Computed values

LaPt2Si2 (P4/nmm) by r²SCAN => absorption of a small sphere in water (400 to 700 nm) 19 μm²/μm³, absorption of a small sphere in water (700 to 1350 nm) 7.9 μm²/μm³
Sc2CoPdC (P4/mmm) by r²SCAN (remark: metallic, and in good metals electrons carry most of the heat) => bulk over shear modulus 2.06, longitudinal sound speed 6.15 km/s, transverse sound speed 3.34 km/s, mean sound speed 3.73 km/s, Debye temperature 450 K, minimum lattice thermal conductivity 1.2 W/(m K)
Ca3Mn2N4 (C2/m) by r²SCAN => bulk modulus 96 GPa
YAlSn2 (P4/mmm) by r²SCAN => interband ε2 (0.5 eV) 99, interband ε2 (0.75 eV) 72, interband ε2 (1 eV) 43, interband ε2 (1.25 eV) 32, interband ε2 (1.5 eV) 30, interband ε2 (2 eV) 21
Mg2MnWO6 (P2_1/c) by r2SCAN+U shifted to the HSE06 gap => refractive index at long wavelengths 2.17, electronic permittivity 4.71, refractive index at 589 nm 2.29, birefringence at long wavelengths 0.076, birefringence at 589 nm 0.124, Abbe number 9.6
Er3Ni7B2 (P6_3/mmc) by r²SCAN => width of hyperbolic range 0.00 eV, mean interband ε2 from 800 to 2500 nm 46
FrRbAs3 (Fmmm) by r2SCAN+rVV10 => mean Bader basin volume (Fr) 46.8 Å³, mean Bader basin volume (Rb) 29.3 Å³, mean Bader basin volume (As) 36.7 Å³
NiMo6Te8 (P1) by r²SCAN => formation energy -0.3 eV per atom